Q: What does MS-B86bl give for a Ta dopant on a Sc site (Ta_Sc) in MgScRhIn3 [Pmma, No. 51] (sublattice concentration 1/4)?
A: The density of states N(E) averaged over approximately E_F ± 0.4 eV is 0.424 states/eV per atom.

Task: estimate the r²SCAN+SOC result for a Cd dopant on a Mg site (Cd_Mg) in Mg2TaPd9 [P4/mmm, No. 123] (sublattice concentration 1/8).
Answer: density of states N(E) averaged over approximately E_F ± 0.4 eV 0.651 states/eV per atom